First-principles data

Task: estimate the rev-vdW-DF2//r²SCAN+rVV10 result for MoO2Cl2 adsorbed on a full inhibitor layer of 1,2,4-triazole (bound by triazole + OH* → C2H2N3* + H2O; 3.4 per nm²), less one molecule per cell, on amorphous SiO₂ surface bearing 4.1 OH groups per nm² (cell footprint 1.45 nm²) (remark: not checked against measurements; one patch of a glass that a learned potential made; the slab has a lower form).
Answer: adsorption energy for molecular (undissociated) adsorption, negative if favorable -0.92 eV

Q: What does ωB97M-V without VV10//ωB97X-D3(BJ) give for gaseous ZnMe(Me-amd) (name: (N,N'-dimethylacetamidinato)(methyl)zinc) (remark: not checked against measurements)?
A: The mean static electronic polarizability ⟨α⟩ is 15.7 Å3.

Q: What does scalar-relativistic MP2 give for an isolated pair of neutral Mo and Ir atoms (lowest electronic state found, head-on collision, by centre-of-mass energy) (remark: not checked against measurements; lacks spin-orbit coupling, which matters here; far from CCSD(T), as second order isn't enough)?
A: The minimum internuclear distance at a collision energy of 1 eV is 1.641 Å, the minimum internuclear distance at a collision energy of 3 eV is 1.603 Å and the minimum internuclear distance at a collision energy of 10 eV is 1.514 Å.

Q: What does RPBE give for the C interstitial solute at the 86° (8 -9 1 5)/(4 -3 -1 -15) asymmetric GB in hcp-Ru (84 sites prescreened with a machine-learned potential, this one at rank 17 from the most stable, 0.97 solute atoms per square nanometre) (remark: not checked against measurements)?
A: The E_seg relative to the most stable site in bulk Ru (negative if bound) is -1.04 eV.

Q: What does HSE06 give for substitutional NH₃ on the S site in a freestanding 2H-MoS₂ monolayer (remark: the same atoms are lower as another defect; not checked against measurements)?
A: The formation energy when neutral (from N2 gas, H2 gas and α-S) is 1.82 eV.

Task: estimate the transition-state theory on rev-vdW-DF2//r²SCAN+rVV10 (no better than guessing on published processes) result for the initial uptake of trichloro(cyclopentadienyl)hafnium after the inhibitor (dimethylamino)trimethylsilane (100 Pa; a full layer wherever it stays) on clean Ru(0001) compared with amorphous HfO₂ with an OH density of 6.7 nm⁻² (precursor partial pressure 10 Pa) (remark: this method missed its lab check on sticking probabilities; first steps on ideal surfaces, not a film's selectivity; one patch of a glass that a learned potential made; the limits are for a further step that takes 1 s or no time; this approach missed its lab check on selectivity; uptake on HfO2 is rough; uptake on Ru(0001) is rough).
Answer: lower limit of log10 of the uptake-rate ratio Ru(0001)/HfO₂ at 250 °C -2.0 and upper bound on log10 of the uptake-rate ratio, Ru(0001) to HfO₂, at 250 °C 0.6

Q: What does r²SCAN+rVV10 give for the band of the bend of OH bonded to three Hf (mixed with the bend of OH bonded to two Hf; antisymmetric Hf-O stretch of O bonded to three Hf; the lower in wavenumber of 2 such; one mode per cell) at the reacting site after the step O-H* + HfCl4 → O-HfCl3* + HCl on hydroxylated (001) surface of monoclinic HfO₂ with 7.6 bridging OH groups per nm² (cell covering 1.1 square nanometres) (remark: the product may have lower forms; less sure, as it couples to atoms that were held)?
A: The weight of the assigned motion in the band is 29 %.

Q: What does transition-state theory on rev-vdW-DF2//r²SCAN+rVV10 give for the reaction Cl* + SiMe3* → SiMe3Cl (ligand's removal by a reducing agent's fragment; following SiMe3Cl → SiMe3* + Cl*; the grafted Si is bonded to three Cu of the surface) on Cu(111) clean surface (cell cross-section 0.88 nm² parallel to the surface) (remark: not checked against measurements)?
A: The log10 of k in 1/s for the activated step at a temperature of 100 °C is -3.1, the log10 of k in 1/s for the activated step at a temperature of 200 °C is 0.3, the log10 of k in 1/s for the activated step at a temperature of 300 °C is 2.5 and the log10 of k in 1/s for the activated step at a temperature of 400 °C is 4.1.

Q: What does harmonic transition-state theory on r²SCAN+rVV10//rev-vdW-DF2 give for the formation of SiBrCl* and an adsorbed bromine atom from SiBr₂Cl* on silicon-terminated C49-type TiSi₂(021) (Miller indices for a < c < b) (remark: the same calculation in rev-vdW-DF2 missed its lab check on barriers)?
A: The log10(k1/s⁻¹), forward step, T = 200 °C is 8.2, the log10(k1/s⁻¹), forward step, T = 300 °C is 9.0, the log10(k1/s⁻¹), forward step, T = 400 °C is 9.6 and the log10 of the reverse reaction rate per site in s⁻¹ at unit coverages and 300 °C is 1.9.

Task: estimate the r²SCAN+rVV10 result for polar orthorhombic HfO₂ (space group 29) with cation-site Ba at 9.38% and compensating O vacancies on 4.69% of the O sublattice (zero pressure, single Hf₂₉Ba₃O₆₁ SQS realization, uniform (no nucleation or domain walls) switching through the tetragonal phase) (remark: a more distorted form of the stress-free polar phase is lower; the tetragonal structure is no minimum here, so the path may pass by others).
Answer: mean anion shift relative to the cation sublattice 0.458 Å and path-averaged Z* per anion -1.95 e

Task: estimate the r²SCAN with semicore states result for an In atom (bonded to 6 O at 2.11 to 2.55 Å) in amorphous oxide of In and Zn in the atomic ratio 2:1 (quenched sample no. 2, free of defects) (remark: such values missed their lab check, which had only other elements; a learned potential made the glass; the sign means little, as η is near 1).
Answer: quadrupole coupling constant C_Q of ¹¹⁵In 223 MHz

Q: What does binary-encounter-Bethe (BEB) theory on Hartree-Fock orbitals with an ωB97M-V threshold give for gaseous TaCl4(OPh) (name: tetrachloro(phenoxo)tantalum) (remark: not checked against measurements; Hartree-Fock's electronic state may differ from DFT's)?
A: The maximum total electron-impact ionization cross section is 28.1 Å² and the E(σ_max) for electron-impact ionization is 76 eV.

Q: What does ωB97M-V give for the gas-phase reaction Ge(OEt)2 → GeH(OEt) + MeCHO?
A: The magnitude of the imaginary vibrational frequency at the first-order saddle point is 323 cm-1, the breaking C-H bond length in the transition state is 1.899 Å, the breaking Ge-O bond length in the transition state is 2.118 Å and the d(Ge-H) of the forming bond in the transition state is 1.648 Å.

Task: estimate the ωB97M-V//ωB97X-D3(BJ) result for gaseous TaHF⁻ (anion of: fluorohydridotantalum).
Answer: spin multiplicity of the ground state 3

Task: estimate the r²SCAN result for substitutional N at the O site in amorphous InGaZnO₄ (at an O site originally bonded to Ga at 1.93 Å, Zn at 1.95 Å, Ga at 1.97 Å) (remark: a learned potential made the glass; not checked against measurements, and a related check on crystals missed; one site in one model; includes a lasting rearrangement of the glass).
Answer: (+/-) charge transition level above the VBM 1.10 eV

Task: estimate the ωB97M-V//ωB97X-D3(BJ) result for the reaction YCl₃(OH₂)(g) + e⁻ → YCl₃⁺(g) + H₂O(g) + 2e⁻ (remark: not checked against measurements).
Answer: thermochemical onset at 0 K 11.79 eV